| Compound | Symmetry | Method | Result |
|---|---|---|---|
| tetragonal barium zinc silicide (BaZn3Si) | I4mm, No. 107 | PET-MAD-S 1.6 (machine-learned potential) | elastic constant C44 44.60 GPa; Poisson's ratio (Hill average) 0.263; longitudinal speed of sound in a polycrystal 4.080 km/s; transverse speed of sound in a polycrystal 2.313 km/s; elastic Debye temperature 278.5 K |
| cubic V-Mo compound VMo | Pm-3m, No. 221 | DFT-PBEsol | elastic constant C44 53.95 GPa; Drude plasma energy (mean over directions) 8.017 eV; resistivity times mean free path, ρλ (mean over directions) 5.980 10⁻¹⁶ Ω m²; Poisson's ratio (Hill average) 0.358; longitudinal speed of sound in a polycrystal 6.299 km/s; transverse speed of sound in a polycrystal 2.964 km/s |